Calculated properties

r2SCAN+rVV10 on rescaled rev-vdW-DF2 geometries run on isolated In impurity on an outermost-layer site of the (100) surface of ferromagnetic Ni (remark: the same calculation in rev-vdW-DF2 missed its lab check on pure metals) finished: substitution energy (In taken from gaseous InH3 minus 3/2 H2, Ni returned to ferromagnetic solid Ni) = -3.56 eV, segregation energy (from the like site 5.2 Å deep, negative if this site is favored) = -1.90 eV
RPBE on r2SCAN geometries run on Sn on W's site in amorphous W50Si20N30, mean over sites (remark: not checked against measurements; a learned potential made the glass; the glass settled further at some sites) finished: substitution energy (against bulk Sn and bulk W) = 2.08 eV
r2SCAN+rVV10 on rescaled rev-vdW-DF2 geometries run on Sc-terminated ScSi(010) with one Sc atom in the surface plane replaced by S, setting with b > a > c, off-site relaxation of S (remark: the same calculation in rev-vdW-DF2 missed its lab check on pure metals; metastable, as the impurity lies over 1 eV lower away from the site) finished: substitution energy (S taken from gaseous H2S minus H2, Sc returned to solid Sc) = 1.22 eV, segregation energy (from the like site 4.8 Å deep, negative if this site is favored) = -1.24 eV
r2SCAN+rVV10 on rescaled rev-vdW-DF2 geometries run on Al-terminated NiAl(100) with one Al atom in the surface plane replaced by Nb (remark: the same calculation in rev-vdW-DF2 missed its lab check on pure metals; the clean slab may be magnetic) finished: substitution energy (Nb taken from solid Nb, Al returned to solid Al) = 1.26 eV
rev-vdW-DF2 run on Pt in place of one Si atom 5.1 Å below the Si/Ti-terminated Ti5Si3(0001) surface (remark: this method missed its lab check on pure metals) finished: substitution energy (Pt taken from solid Pt, Si returned to solid Si) = 0.46 eV
r2SCAN+rVV10 on rescaled rev-vdW-DF2 geometries run on Pt_Ti in TiSi₂(131) (C54 phase, Si/Ti termination, site depth 2.8 Å), c > b > a cell setting (remark: the same calculation in rev-vdW-DF2 missed its lab check on pure metals) finished: substitution energy (Pt taken from solid Pt, Ti returned to solid Ti) = 1.23 eV, segregation energy (from the like site 4.6 Å deep, negative if this site is favored) = 0.27 eV
rev-vdW-DF2 run on Sc in place of one Al atom in the top plane of the Al-terminated RuAl(100) surface (remark: this method missed its lab check on pure metals) finished: substitution energy (Sc taken from solid Sc, Al returned to solid Al) = -0.51 eV, segregation energy (from the like site 5.8 Å deep, negative if this site is favored) = -0.71 eV
RPBE on rescaled rev-vdW-DF2 geometries run on substitutional Nb at the Mo site 1.1 Å below the Si-terminated (112) surface of tetragonal MoSi₂ (remark: the same calculation in rev-vdW-DF2 missed its lab check on pure metals) finished: substitution energy (Nb taken from solid Nb, Mo returned to solid Mo) = 0.03 eV, segregation energy (from the like site 5.0 Å deep, negative if this site is favored) = -0.24 eV
RPBE on r2SCAN geometries run on Bi_Ti in a-Ti₃₅Al₁₅N₅₀, avg. over sites (remark: not checked against measurements; a learned potential made the glass) finished: substitution energy (against bulk Bi and bulk Ti) = 4.82 eV
r2SCAN+rVV10 on rescaled rev-vdW-DF2 geometries run on single Rh-for-Ti substitution 5.1 Å under the mixed Si–Ti termination of TiSi(210), unit-cell axes b < c < a (remark: the same calculation in rev-vdW-DF2 missed its lab check on pure metals) finished: substitution energy (Rh taken from solid Rh, Ti returned to solid Ti) = 1.31 eV
r2SCAN+rVV10 on rescaled rev-vdW-DF2 geometries run on single hydrogen atom substituted into the ruthenium lattice 4.2 Å beneath the (0001) face, H against the vacancy wall, formation of the vacancy counted (remark: the same calculation in rev-vdW-DF2 missed its lab check on pure metals) finished: substitution energy (H taken from gaseous ½ H2, Ru returned to solid Ru) = 2.59 eV
r2SCAN+rVV10 on rescaled rev-vdW-DF2 geometries run on CoAl(110) slab with one Rh atom substituted at the Al site 4.1 Å below its Al/Co-terminated surface (remark: the same calculation in rev-vdW-DF2 missed its lab check on pure metals; the slab may have a lower magnetic state) finished: substitution energy (Rh taken from solid Rh, Al returned to solid Al) = 2.57 eV
DFT (r2SCAN) run on Ga_Ta in a-TaC, avg. over sites (remark: not checked against measurements; a learned potential made the glass) finished: substitution energy (against bulk Ga and bulk Ta) = 2.89 eV
rev-vdW-DF2 run on H substituting for one Zr atom at a depth of 4.6 Å in Si-terminated ZrSi₂(021), axes c < a < b, H sits at the side of the vacancy, whose formation is included (remark: this method missed its lab check on pure metals) finished: substitution energy (H taken from gaseous ½ H2, Zr returned to solid Zr) = 4.47 eV
rev-vdW-DF2 run on Br substituting for one Ti atom 2.2 Å below the (100) surface of TiN (remark: this method missed its lab check on pure metals; metastable, as a structure with a displaced host atom lies over 1 eV lower) finished: substitution energy (Br taken from gaseous HBr minus ½ H2, Ti returned to solid Ti) = 10.68 eV, segregation energy (from the like site 4.2 Å deep, negative if this site is favored) = 0.85 eV
BEEF-vdW on rescaled rev-vdW-DF2 geometries run on Nb in place of one Ta atom 0.8 Å below the Si-terminated TaSi2(10-12) surface (remark: the same calculation in rev-vdW-DF2 missed its lab check on pure metals) finished: substitution energy (Nb taken from solid Nb, Ta returned to solid Ta) = -0.29 eV, segregation energy (from the like site 4.2 Å deep, negative if this site is favored) = -0.07 eV